## monoclinic niobium palladium telluride (NbPd$_2$Te$_3$) [P2$_1$/m, no. 11]
r²SCAN+rVV10 results
barrier height for layer gliding: 4.21 meV/Å^2
energy barrier for interlayer sliding at the more resistant gap if two exist: 4.21 meV/Å^2

## rhombohedral AlCdSbSe [R3m, no. 160]
HSE06 hybrid DFT results
computed E$_g$: 1.24 eV

## monoclinic As$_3$Cd$_2$PSi$_2$ [C2, no. 5]
HSE06 hybrid DFT results
mean atomic volume: 23.2 Å³ per atom

## tetragonal zirconium titanium germanide (ZrTi$_2$Ge) [P4$_2$/n, no. 86], (001) slab
r²SCAN+rVV10 results
surface energy per unit area: 2.12 J m⁻²

## Nd3Pd5Sn5 [C2/m], (100) surface
r2SCAN meta-GGA results
surface energy per unit area: 0.93 J m⁻²

## monoclinic intermetallic Nb$_3$WMo$_6$(31-1) surface [P2$_1$/m, no. 11]
r2SCAN meta-GGA results
work function: 4.52 eV

## tetragonal ordered Hg$_{0.2}$Cd$_{0.8}$Te(120) surface [I-4, no. 82]
HSE06, as a correction to r²SCAN+rVV10 results
HSE06-calculated ionization energy (IE): 5.64 eV
depth of the HSE06 conduction band minimum below the vacuum level: 4.41 eV

## Ta3V3C [Fd-3m]
r2SCAN meta-GGA results
formation enthalpy: -0.35 eV atom⁻¹

## triclinic rubidium lead tin fluoride (Rb$_{24}$Pb$_7$SnF$_{48}$) [P-1, no. 2]
r2SCAN meta-GGA results
formation enthalpy: -2.75 eV atom⁻¹

## rhombohedral zinc indium fluoride (Zn$_3$In$_2$F$_8$) [R-3m, no. 166]
r²SCAN+U, scaled to measurement results
r2SCAN+U-derived photon energy of Mn(II) emission: 2.00 eV

## orthorhombic intermetallic Ac$_3$Au$_{11}$ [Immm, no. 71]
r²SCAN+rVV10 results
incompressibility: 105 GPa

## MgAl2GeN4 [I-42m], interstitial Na
the study of a defect (r²SCAN, against HSE06's band edges) results
E$_f$(defect) at E$_F$ = (E$_V$ + E$_C$)/2 for the most favorable chemical potentials: 4.88 eV
interstitial formation energy at mid-gap (elemental reference): 4.48 eV

## hcp Ag(0001) surface
r2SCAN meta-GGA results
surface energy per unit area: 0.92 J m⁻²
measured: Ag (Fm-3m): mean surface energy 1.14 J/m² (crystal-vapor)

## cubic ordered Mg$_{0.25}$Cd$_{0.75}$Te [P-43m, no. 215], chlorine interstitial
r²SCAN+rVV10, against HSE06's band edges results
donor ionization energy: 1.28 eV
acceptor ionisation energy (E$_A$ − E$_V$): 0.71 eV
depth of the defect's deepest level from the nearer band edge: 0.71 eV

## monoclinic tantalum vanadium carbide (Ta$_2$V$_3$C$_4$) [C2/m, no. 12]
r2SCAN meta-GGA results
net magnetization: 0.00 μB/atom

## NiAs-type PtBi [P63/mmc], (11-20) surface
RPBE results
E$_{ads}$(H) from RPBE: -0.18 eV
adsorption energy of OH calculated with the RPBE functional: 0.69 eV
H adsorption energy minus OH adsorption energy (RPBE): -0.88 eV